Crystal, Symmetry, Case, Method, Remark, Result
MgCdZnS3, Cm, -, DFT-PBEsol, -, cell volume per atom 22.0 Å3/atom
Br4ClCs2OTa, I4mm, -, DFT (r2SCAN), doubtful, electron band mass 1.32 m_e
Pb2GaNbO6, I4/m, -, rMGGAC, doubtful, hole effective mass (harmonic mean over directions) 0.481 m_e
Se2I2BrCl, P1, -, rVV10, -, highest phonon frequency at q = 0 for the cell used in the calculation 306.4 cm⁻¹; alloy formation enthalpy from the P1 parent compounds SeICl and SeIBr 0.288 meV/atom
HgMg4Se2Te3, R3m, -, TPSS, -, calculated band gap 0.96 eV
Cd5Ni4Pd2Zn, I4/mmm, -, r2SCAN+rVV10, -, formation energy -0.13 eV atom⁻¹
Cu2ZnAl2Se5, Cm, -, r2SCAN+SOC, -, calculated band gap 0.93 eV
SiCN2, Pmn21, -, DFT (r2SCAN), -, cell volume per atom 8.9 Å3/atom
AlMo2W, Fm-3m, on the lattice of Ti2WAl, hybrid DFT (HSE06), -, density of states within about 0.2 eV of the Fermi energy 0.658 states/eV per atom; average Fermi velocity 4.496 10⁵ m/s
Bi2CdHfO6, R3, -, TPSSh, -, calculated band gap 3.76 eV
CMo2NTa2, P-3m1, -, hybrid DFT (HSE06), -, density of states within about 0.2 eV of the Fermi energy 0.412 states/eV per atom; G_Hill 126.4 GPa; E_VRH 330.6 GPa; C11 453.2 GPa; C12 176.5 GPa; C13 211.3 GPa
Mo2Si2TiZr, P4mm, -, PET-MAD-S 1.6 (machine-learned potential), without LO-TO splitting, ω_max(Γ) 387 cm⁻¹